crystal  case  theory  remark  highest zone-center phonon frequency [cm-1]
ScSbSTe2  sheet  PBE  without LO-TO splitting  270